Simulation summary

Σ9 (221)[1-10] symmetric tilt grain boundary in CsCl-type NiAl, pulled along its normal at 0 K with the lateral lattice held, 56-site bicrystal 4.0 Å across at its narrowest with boundaries 14 Å apart, 450 eV cutoff, strain counted from the clean bicrystal's length | r²SCAN (remark: a lower structure of the boundary may exist) | distance between the Al-Ni neighbours that the load stretches most (at the highest stress): 3.64 Å | radius of the largest void, to the nearest nucleus (at the highest stress): 2.3 Å | largest lateral slip between neighbouring atoms (at the highest stress): 0.5 Å